Relaxed structures from a DFT study of Be on Ga's site at the Ga core of the 30° Shockley partial in GaSb (F-43m)

They can include metastable forms and reference structures, such as a clean host or a free molecule. Learned potentials proposed many of the starting structures, and made any amorphous part.

The defect in the perfect supercell (BeGa287Sb288, charge +1), relaxed in r2SCAN:
576
Lattice="22.5373 -21.2484 0 22.5373 21.2484 0 0 0 17.3492" pbc="T T T"
Sb 22.536 -18.593 0
Ga 25.039 -17.707 0.001
Sb 17.529 -15.052 0.001
Sb 25.042 -15.049 0.001
Ga 20.032 -14.167 0.002
Ga 27.546 -14.163 0.001
Sb 12.521 -11.51 0.001
Sb 20.034 -11.508 0.001
Sb 27.551 -11.506 0.001
Ga 15.024 -10.625 0.002
Ga 22.538 -10.624 0.002
Sb 15.025 -7.966 0.001
Sb 22.541 -7.966 0.002
Ga 10.013 -7.084 0.002
Ga 17.529 -7.082 0.002
Ga 25.047 -7.084 0.002
Sb 10.015 -4.425 0.001
Sb 17.529 -4.423 0.001
Sb 25.046 -4.426 0.001
Ga 5.003 -3.542 0.001
Ga 12.518 -3.54 0.002
Ga 20.034 -3.539 0.002
Ga 27.553 -3.547 0
Sb 5.006 -0.884 0
Sb 12.519 -0.881 0.001
Sb 20.033 -0.881 0.001
Sb 27.55 -0.888 0.001
Sb 42.567 -0.889 -0.001
Ga 7.509 0.002 0.001
Ga 15.023 0.004 0.002
Ga 22.538 0.001 0.002
Ga 30.056 -0.008 0
Sb 37.563 2.65 0
Sb 7.512 2.66 0
Sb 15.023 2.663 0
Sb 22.537 2.659 0.001
Sb 30.052 2.652 0.001
Ga 10.014 3.548 0.001
Ga 17.526 3.55 0.001
Ga 25.042 3.541 0.002
Ga 32.557 3.533 0.001
Ga 40.065 3.536 0
Sb 10.019 6.206 0
Sb 17.525 6.208 -0.001
Sb 25.04 6.199 0
Sb 32.555 6.193 0.001
Ga 12.519 7.101 0
Ga 20.029 7.09 0.001
Ga 27.544 7.081 0.002
Ga 35.058 7.079 0.002
Sb 27.543 9.739 0
Ga 22.529 10.626 0.001
Ga 30.047 10.622 0.002
Sb 30.047 13.28 0
Ga 25.033 14.165 0.001
Sb 25.037 16.823 -0.001
Ga 20.017 17.7 -0.001
Ga 22.531 21.246 0
Ga 36.337 -7.105 2.113
Ga 21.283 -17.708 2.17
Sb 21.286 -15.05 2.17
Sb 28.798 -15.048 2.169
Ga 16.277 -14.169 2.17
Ga 23.79 -14.165 2.17
Sb 16.277 -11.509 2.17
Sb 23.792 -11.507 2.17
Sb 31.307 -11.504 2.167
Ga 11.267 -10.627 2.171
Ga 18.781 -10.624 2.171
Ga 26.297 -10.623 2.17
Sb 11.267 -7.967 2.17
Sb 18.783 -7.966 2.17
Sb 26.306 -7.966 2.167
Sb 33.817 -7.959 2.155
Ga 13.771 -7.083 2.171
Ga 21.287 -7.082 2.171
Ga 28.815 -7.088 2.16
Sb 6.257 -4.426 2.169
Sb 13.772 -4.424 2.17
Sb 21.287 -4.423 2.17
Sb 28.807 -4.429 2.167
Sb 36.307 -4.439 2.154
Ga 31.315 -3.554 2.159
Ga 38.807 -3.554 2.159
Ga 8.761 -3.541 2.17
Ga 16.276 -3.539 2.171
Ga 23.793 -3.542 2.171
Sb 1.249 -0.886 2.168
Sb 8.763 -0.883 2.169
Sb 16.276 -0.88 2.169
Sb 23.792 -0.884 2.17
Sb 31.308 -0.893 2.167
Sb 38.813 -0.892 2.166
Ga 3.752 0 2.169
Ga 11.266 0.003 2.17
Ga 18.78 0.005 2.171
Ga 26.297 -0.003 2.17
Ga 33.816 -0.02 2.159
Ga 41.314 -0.005 2.168
Sb 33.81 2.643 2.166
Sb 3.755 2.657 2.169
Sb 11.268 2.662 2.169
Sb 18.779 2.663 2.169
Sb 26.295 2.656 2.17
Sb 41.318 2.654 2.169
Ga 6.258 3.543 2.17
Ga 13.77 3.55 2.169
Ga 21.284 3.545 2.17
Ga 28.799 3.537 2.17
Ga 36.311 3.534 2.169
Sb 13.771 6.208 2.166
Sb 21.282 6.202 2.168
Sb 28.798 6.196 2.169
Sb 36.311 6.194 2.169
Ga 8.764 7.088 2.169
Ga 16.27 7.103 2.164
Ga 23.787 7.084 2.17
Ga 31.302 7.078 2.171
Sb 23.785 9.742 2.168
Sb 31.301 9.737 2.169
Sb 16.265 9.762 2.152
Ga 11.275 10.633 2.161
Ga 18.771 10.631 2.168
Ga 26.289 10.623 2.17
Sb 18.758 13.287 2.151
Sb 26.288 13.281 2.168
Ga 21.264 14.164 2.163
Ga 28.792 14.164 2.17
Sb 21.278 16.822 2.165
Ga 23.781 17.705 2.169
Sb 22.536 -18.592 4.338
Ga 25.039 -17.707 4.339
Sb 17.53 -15.051 4.338
Sb 25.042 -15.049 4.338
Ga 20.033 -14.166 4.339
Ga 27.546 -14.164 4.339
Sb 12.521 -11.51 4.338
Sb 20.035 -11.507 4.339
Sb 27.549 -11.507 4.338
Ga 15.024 -10.625 4.339
Ga 22.539 -10.623 4.339
Ga 30.054 -10.624 4.337
Sb 15.025 -7.966 4.339
Sb 22.543 -7.965 4.338
Sb 30.058 -7.967 4.336
Ga 10.012 -7.084 4.339
Ga 17.53 -7.082 4.34
Ga 25.049 -7.084 4.337
Ga 32.566 -7.09 4.329
Sb 10.014 -4.425 4.338
Sb 17.53 -4.423 4.338
Sb 25.047 -4.426 4.338
Sb 32.56 -4.431 4.335
Sb 40.062 -4.428 4.333
Ga 35.067 -3.555 4.328
Ga 5.003 -3.542 4.338
Ga 12.518 -3.54 4.339
Ga 20.034 -3.539 4.34
Ga 27.553 -3.547 4.337
Sb 5.005 -0.884 4.337
Sb 12.519 -0.881 4.338
Sb 20.033 -0.88 4.339
Sb 27.551 -0.888 4.337
Sb 35.062 -0.894 4.335
Sb 42.568 -0.887 4.336
Ga 7.508 0.001 4.338
Ga 15.023 0.005 4.339
Ga 22.539 0.001 4.34
Ga 30.056 -0.008 4.337
Ga 37.564 -0.008 4.336
Sb 7.511 2.659 4.338
Sb 15.023 2.663 4.337
Sb 22.537 2.659 4.338
Sb 30.053 2.652 4.337
Sb 37.564 2.652 4.337
Ga 10.014 3.545 4.338
Ga 25.042 3.541 4.34
Ga 32.558 3.531 4.336
Ga 40.066 3.538 4.338
Ga 17.525 3.552 4.337
Sb 10.016 6.203 4.337
Sb 17.523 6.211 4.333
Sb 25.04 6.199 4.338
Sb 32.556 6.192 4.337
Ga 12.52 7.09 4.338
Ga 20.028 7.088 4.338
Ga 27.544 7.081 4.339
Ga 35.058 7.078 4.339
Sb 12.521 9.747 4.334
Sb 20.027 9.745 4.335
Sb 27.543 9.739 4.338
Ga 15.025 10.631 4.334
Ga 22.53 10.626 4.337
Ga 30.047 10.621 4.339
Sb 15.018 13.287 4.321
Sb 22.525 13.283 4.332
Sb 30.046 13.28 4.338
Ga 17.522 14.16 4.334
Ga 25.03 14.164 4.336
Sb 25.036 16.822 4.336
Ga 20.026 17.703 4.337
Ga 22.533 21.247 4.338
Ga 21.284 -17.708 6.507
Sb 21.286 -15.05 6.507
Sb 28.798 -15.048 6.507
Ga 16.277 -14.167 6.508
Ga 23.789 -14.165 6.508
Sb 16.278 -11.508 6.507
Sb 23.792 -11.507 6.508
Sb 31.305 -11.506 6.507
Ga 11.267 -10.627 6.508
Ga 18.782 -10.624 6.508
Ga 26.296 -10.624 6.508
Sb 11.267 -7.968 6.507
Sb 18.784 -7.965 6.507
Sb 26.299 -7.967 6.507
Sb 33.81 -7.966 6.506
Ga 13.771 -7.083 6.508
Ga 21.29 -7.082 6.509
Ga 28.806 -7.086 6.507
Ga 36.316 -7.089 6.508
Sb 6.257 -4.426 6.506
Sb 13.772 -4.423 6.507
Sb 21.288 -4.423 6.507
Sb 28.804 -4.428 6.507
Sb 36.311 -4.43 6.505
Ga 8.76 -3.542 6.507
Ga 16.276 -3.538 6.508
Ga 23.794 -3.542 6.508
Ga 31.311 -3.55 6.507
Ga 38.814 -3.549 6.507
Sb 1.25 -0.885 6.506
Sb 8.762 -0.883 6.506
Sb 16.276 -0.879 6.507
Sb 23.792 -0.884 6.507
Sb 31.307 -0.89 6.506
Sb 38.814 -0.889 6.506
Ga 3.752 0 6.507
Ga 11.265 0.003 6.507
Ga 18.779 0.007 6.508
Ga 26.298 -0.003 6.508
Ga 33.812 -0.01 6.506
Ga 41.316 -0.004 6.507
Sb 3.755 2.658 6.507
Sb 11.267 2.661 6.507
Sb 18.777 2.667 6.507
Sb 26.296 2.655 6.507
Sb 33.809 2.65 6.506
Sb 41.319 2.655 6.506
Ga 6.258 3.543 6.507
Ga 13.77 3.547 6.507
Ga 21.283 3.545 6.508
Ga 28.8 3.537 6.508
Ga 36.312 3.536 6.507
Sb 13.771 6.205 6.507
Sb 21.281 6.203 6.506
Sb 28.798 6.195 6.507
Sb 36.311 6.196 6.507
Ga 8.764 7.086 6.508
Ga 16.274 7.091 6.507
Ga 23.786 7.085 6.507
Ga 31.303 7.076 6.508
Sb 16.272 9.748 6.506
Sb 23.785 9.742 6.506
Sb 31.301 9.736 6.507
Ga 11.273 10.625 6.508
Ga 18.776 10.627 6.507
Ga 26.288 10.624 6.507
Sb 18.774 13.284 6.505
Sb 26.284 13.281 6.506
Ga 21.277 14.164 6.506
Ga 28.789 14.164 6.507
Sb 21.28 16.822 6.506
Ga 23.783 17.706 6.507
Sb 22.537 -18.592 8.675
Ga 25.039 -17.706 8.676
Sb 17.53 -15.051 8.676
Sb 25.042 -15.049 8.676
Ga 20.033 -14.166 8.677
Ga 27.546 -14.164 8.677
Sb 12.521 -11.51 8.676
Sb 20.035 -11.507 8.676
Sb 27.549 -11.507 8.677
Ga 15.024 -10.625 8.677
Ga 22.539 -10.623 8.678
Ga 30.054 -10.624 8.679
Sb 15.025 -7.966 8.676
Sb 22.543 -7.965 8.677
Sb 30.058 -7.967 8.677
Ga 10.013 -7.084 8.676
Ga 17.529 -7.082 8.677
Ga 25.05 -7.084 8.68
Ga 32.565 -7.089 8.684
Sb 10.014 -4.425 8.675
Sb 17.53 -4.423 8.675
Sb 25.047 -4.426 8.677
Sb 32.56 -4.43 8.677
Sb 40.062 -4.428 8.679
Ga 35.066 -3.554 8.683
Ga 5.003 -3.542 8.676
Ga 12.518 -3.54 8.676
Ga 20.034 -3.539 8.677
Ga 27.553 -3.546 8.679
Sb 5.005 -0.884 8.675
Sb 12.519 -0.881 8.675
Sb 20.033 -0.88 8.675
Sb 27.551 -0.888 8.676
Sb 35.062 -0.893 8.676
Sb 42.568 -0.886 8.675
Ga 7.509 0.001 8.676
Ga 15.023 0.005 8.677
Ga 22.539 0.001 8.677
Ga 30.056 -0.008 8.678
Ga 37.564 -0.008 8.678
Sb 7.511 2.659 8.676
Sb 15.023 2.664 8.676
Sb 22.537 2.659 8.675
Sb 30.053 2.652 8.676
Sb 37.564 2.653 8.676
Ga 10.014 3.545 8.676
Ga 25.042 3.541 8.676
Ga 32.558 3.531 8.679
Ga 40.066 3.539 8.676
Ga 17.525 3.552 8.678
Sb 10.017 6.203 8.676
Sb 17.523 6.211 8.68
Sb 25.04 6.199 8.675
Sb 32.556 6.192 8.677
Ga 12.519 7.091 8.677
Ga 20.028 7.088 8.677
Ga 27.544 7.081 8.676
Ga 35.058 7.079 8.677
Sb 12.521 9.747 8.68
Sb 20.027 9.745 8.677
Sb 27.543 9.739 8.675
Ga 15.025 10.631 8.68
Ga 22.53 10.626 8.676
Ga 30.047 10.621 8.676
Sb 15.018 13.287 8.693
Sb 22.525 13.283 8.679
Sb 30.046 13.28 8.674
Ga 17.522 14.161 8.679
Ga 25.03 14.165 8.678
Sb 25.037 16.822 8.675
Ga 20.026 17.703 8.676
Ga 22.533 21.247 8.676
Ga 21.284 -17.708 10.845
Sb 21.286 -15.05 10.845
Sb 28.798 -15.047 10.845
Ga 16.277 -14.168 10.846
Ga 23.79 -14.165 10.846
Sb 16.278 -11.509 10.845
Sb 23.792 -11.507 10.845
Sb 31.307 -11.503 10.847
Ga 11.267 -10.626 10.845
Ga 18.781 -10.624 10.846
Ga 26.297 -10.623 10.847
Sb 11.267 -7.967 10.844
Sb 18.783 -7.965 10.844
Sb 26.306 -7.966 10.848
Ga 13.771 -7.083 10.845
Ga 21.288 -7.082 10.846
Sb 6.258 -4.426 10.844
Sb 13.772 -4.424 10.844
Sb 21.287 -4.423 10.844
Sb 28.807 -4.429 10.846
Ga 8.761 -3.541 10.845
Ga 16.276 -3.539 10.845
Ga 23.793 -3.542 10.846
Sb 1.249 -0.885 10.844
Sb 8.763 -0.882 10.844
Sb 16.276 -0.88 10.844
Sb 23.792 -0.884 10.844
Sb 31.308 -0.893 10.846
Sb 38.813 -0.892 10.846
Ga 3.752 0 10.845
Ga 11.266 0.004 10.845
Ga 18.78 0.005 10.845
Ga 26.297 -0.003 10.846
Ga 41.314 -0.005 10.845
Sb 33.81 2.643 10.847
Sb 3.755 2.658 10.844
Sb 11.268 2.662 10.845
Sb 18.779 2.663 10.844
Sb 26.295 2.656 10.844
Sb 41.318 2.655 10.844
Ga 6.258 3.544 10.845
Ga 13.77 3.55 10.846
Ga 21.284 3.545 10.845
Ga 28.8 3.537 10.845
Ga 36.311 3.534 10.846
Sb 13.77 6.208 10.847
Sb 21.282 6.203 10.844
Sb 28.798 6.196 10.844
Sb 36.311 6.195 10.845
Ga 8.764 7.089 10.846
Ga 23.786 7.084 10.845
Ga 31.302 7.078 10.845
Sb 23.785 9.742 10.844
Sb 31.301 9.737 10.844
Ga 18.771 10.631 10.845
Ga 26.289 10.624 10.845
Sb 26.289 13.281 10.844
Ga 28.792 14.164 10.844
Sb 21.279 16.822 10.846
Ga 23.781 17.705 10.845
Sb 33.816 -7.959 10.855
Ga 28.816 -7.087 10.856
Ga 36.334 -7.102 10.901
Sb 36.307 -4.437 10.854
Ga 31.314 -3.553 10.855
Ga 38.808 -3.554 10.854
Ga 33.815 -0.02 10.854
Ga 16.27 7.104 10.851
Sb 16.265 9.763 10.859
Ga 11.274 10.633 10.855
Sb 18.757 13.287 10.859
Ga 21.263 14.164 10.85
Sb 22.536 -18.592 13.013
Ga 25.039 -17.706 13.014
Sb 17.53 -15.052 13.013
Sb 25.043 -15.049 13.014
Ga 20.032 -14.167 13.014
Ga 27.546 -14.163 13.015
Sb 12.521 -11.51 13.013
Sb 20.034 -11.508 13.013
Sb 27.551 -11.506 13.014
Ga 15.024 -10.625 13.014
Ga 22.538 -10.624 13.015
Ga 30.055 -10.62 13.019
Sb 15.025 -7.966 13.013
Sb 22.541 -7.966 13.013
Sb 30.078 -7.964 13.021
Ga 10.013 -7.084 13.013
Ga 17.529 -7.082 13.014
Ga 25.047 -7.084 13.015
Sb 10.015 -4.425 13.012
Sb 17.529 -4.423 13.013
Sb 25.046 -4.426 13.013
Sb 32.571 -4.438 13.015
Sb 40.057 -4.435 13.022
Ga 5.003 -3.542 13.013
Ga 12.518 -3.54 13.013
Ga 20.034 -3.539 13.014
Ga 27.553 -3.546 13.016
Sb 5.006 -0.884 13.012
Sb 12.519 -0.881 13.013
Sb 20.033 -0.881 13.013
Sb 27.55 -0.887 13.013
Sb 35.066 -0.913 13.02
Sb 42.567 -0.889 13.013
Ga 7.509 0.002 13.013
Ga 15.023 0.005 13.014
Ga 22.538 0.001 13.014
Ga 30.056 -0.008 13.016
Ga 37.56 -0.011 13.018
Sb 37.563 2.65 13.013
Sb 7.512 2.66 13.013
Sb 15.023 2.664 13.013
Sb 22.537 2.659 13.013
Sb 30.053 2.652 13.013
Ga 10.014 3.548 13.014
Ga 25.042 3.541 13.014
Ga 32.557 3.533 13.014
Ga 40.065 3.536 13.014
Ga 17.526 3.55 13.014
Sb 10.018 6.206 13.014
Sb 17.524 6.209 13.014
Sb 25.04 6.199 13.012
Sb 32.555 6.193 13.013
Ga 12.519 7.1 13.015
Ga 20.028 7.091 13.013
Ga 27.544 7.081 13.013
Ga 35.058 7.079 13.014
Sb 20.025 9.747 13.014
Sb 27.543 9.739 13.012
Sb 12.527 9.756 13.023
Ga 22.529 10.626 13.013
Ga 30.047 10.622 13.013
Ga 15.017 10.691 13.022
Sb 22.529 13.283 13.013
Sb 30.047 13.28 13.012
Ga 17.462 14.149 13.023
Ga 25.032 14.165 13.013
Sb 25.037 16.823 13.012
Ga 20.018 17.701 13.014
Ga 22.531 21.246 13.013
Ga 32.596 -7.103 13.063
Ga 35.089 -3.58 13.062
Sb 14.944 13.341 13.15
Ga 21.279 -17.712 15.182
Sb 21.284 -15.053 15.182
Sb 28.804 -15.042 15.182
Ga 16.277 -14.168 15.182
Ga 23.788 -14.166 15.183
Sb 16.277 -11.509 15.182
Sb 23.791 -11.508 15.182
Sb 31.322 -11.489 15.182
Ga 11.267 -10.627 15.182
Ga 18.781 -10.624 15.183
Ga 26.295 -10.624 15.183
Ga 33.816 -10.558 15.182
Sb 11.267 -7.967 15.181
Sb 18.783 -7.965 15.182
Sb 26.301 -7.967 15.182
Sb 33.972 -7.91 15.179
Ga 13.771 -7.083 15.182
Ga 21.288 -7.082 15.183
Ga 28.808 -7.089 15.183
Be 36.31 -7.088 15.18
Sb 36.314 -4.602 15.177
Sb 6.257 -4.426 15.181
Sb 13.772 -4.424 15.181
Sb 21.287 -4.423 15.182
Sb 28.808 -4.429 15.182
Ga 31.317 -3.555 15.182
Ga 38.756 -3.578 15.181
Ga 8.761 -3.541 15.182
Ga 16.276 -3.539 15.182
Ga 23.793 -3.542 15.183
Sb 1.25 -0.884 15.181
Sb 8.763 -0.883 15.181
Sb 16.276 -0.88 15.181
Sb 23.792 -0.884 15.182
Sb 31.309 -0.894 15.181
Sb 38.805 -0.911 15.18
Ga 3.753 0.002 15.182
Ga 11.266 0.003 15.182
Ga 18.78 0.005 15.182
Ga 26.297 -0.003 15.183
Ga 33.814 -0.013 15.182
Ga 41.304 -0.016 15.181
Sb 33.809 2.648 15.181
Sb 41.315 2.647 15.181
Sb 3.757 2.66 15.181
Sb 11.268 2.662 15.181
Sb 18.779 2.663 15.181
Sb 26.295 2.656 15.181
Ga 6.26 3.548 15.182
Ga 21.284 3.546 15.182
Ga 28.8 3.537 15.182
Ga 36.311 3.535 15.182
Ga 13.77 3.55 15.182
Sb 13.771 6.208 15.181
Sb 21.282 6.203 15.18
Sb 28.798 6.196 15.181
Sb 36.311 6.195 15.182
Ga 8.771 7.101 15.182
Ga 16.272 7.101 15.182
Ga 23.786 7.085 15.182
Ga 31.302 7.078 15.182
Sb 23.785 9.742 15.18
Sb 31.301 9.737 15.181
Sb 16.262 9.757 15.18
Ga 18.765 10.635 15.181
Ga 26.289 10.624 15.182
Sb 18.764 13.292 15.18
Sb 26.288 13.281 15.18
Ga 21.267 14.163 15.181
Ga 28.792 14.164 15.182
Sb 21.279 16.822 15.18
Ga 23.781 17.706 15.181
Sb 14.944 13.341 17.207
Ga 30.055 -10.62 17.346
Sb 30.078 -7.964 17.342
Ga 32.597 -7.105 17.298
Sb 32.573 -4.44 17.346
Sb 40.056 -4.436 17.338
Ga 35.091 -3.581 17.298
Sb 35.066 -0.914 17.34
Ga 37.56 -0.011 17.345
Sb 20.025 9.747 17.346
Sb 12.527 9.756 17.339
Ga 15.017 10.692 17.341
Sb 22.529 13.283 17.347
Ga 17.462 14.148 17.34
